Computed values

When K2Pb2Te2Se (No. 12) is calculated with r²SCAN+rVV10, the mean atomic volume is 39.0 Å^3/atom.
We ran DFT (r2SCAN) on PrPdIn (P-62m) and found that its average atomic basin volume of praseodymium from Bader analysis is 21.5 Å^3, its average atomic basin volume of palladium from Bader analysis is 25.0 Å^3 and its average atomic basin volume of indium from Bader analysis is 24.3 Å^3.
We ran r²SCAN+rVV10 on BaPdPtSb2 (No. 139) and found that its average atomic basin volume of barium from Bader analysis is 25.6 Å^3, its average atomic basin volume of palladium from Bader analysis is 22.9 Å^3, its average atomic basin volume of platinum from Bader analysis is 25.3 Å^3 and its average atomic basin volume of antimony from Bader analysis is 23.9 Å^3.
When SbAs3 (No. 59) is calculated with DFT (r2SCAN), the As 4p orbital occupancy per atom is 3.3 and the arsenic 4p band centre (filled states only, Fermi level at zero) is -3.80 eV.
When ordered Ba0.75Ca0.25Se (No. 123) is calculated with r²SCAN+rVV10, the in-plane (ab) electron effective mass is 0.33 mₑ and the electron effective mass along c is 1.5 mₑ.
When CsCrCl3 (cesium chromium trichloride) (No. 15) is calculated with r²SCAN+U+rVV10, the average chromium spin moment with its induced spin polarisation included is 4 Bohr magnetons.
When NbW6Mo3 (No. 11) is calculated with DFT (r2SCAN), the average Nb Bader charge is 0.78 e, the average W Bader charge is -0.17 e and the average Mo Bader charge is 0.08 e.
When Na2V3Br8 (No. 166) is calculated with r²SCAN+U+rVV10, the E_form is -1.36 eV atom⁻¹.